Formula  Symmetry  System  Method  Remark  Result
m-ZrO2  -  (Nb_Zr–Y_Zr) defect complex  HSE06  -  total spin moment for q = +1 1 μB; total spin moment for q = 0 0 μB; total spin moment for q = -1 1 μB; total spin moment for q = -2 2 μB
monoclinic HfO2  P2_1/c  (In_Hf–La_Hf) defect complex  HSE06  the host may rearrange around In_Hf–La_Hf(+2)  total spin moment for q = +2 2 μB
α-Al2O3  R-3c  Zn on Al's site next to a vacancy of Al  HSE06  Zn_Al–v_Al(0) can rearrange into a lower defect; Zn_Al–v_Al can rearrange into a lower defect; another spin is within 0.1 eV  total spin moment for q = 0 4 μB
HfZrO4  Pc  Ta on Hf's site next to a vacancy of Zr, an ordered alloy  HSE06  Ta_Hf–v_Zr(+1) can rearrange into a lower defect; the host may rearrange around Ta_Hf–v_Zr(+1); Ta_Hf–v_Zr can rearrange into a lower defect  total spin moment for q = +1 0 μB
wurtzite GaN  P6_3mc  (Be_Ga–V_Ga) defect complex  HSE06  Be_Ga–v_Ga can rearrange into a lower defect; another spin is within 0.1 eV  total spin moment for q = -1 3 μB